Within AM05, LaYCoNiSe6 (No. 146) is found to have a calculated band gap of 0.00 eV.
Within PBEsol, Cs2KIrBr6 (Fm-3m) is found to have a calculated band gap of 1.53 eV.
K2ScBiTe4 (P2/m) was studied in SCAN, where its calculated band gap equals 1.66 eV.
Within HSE06, MgAg2Sn (No. 123) is found to have a calculated band gap of 0.00 eV.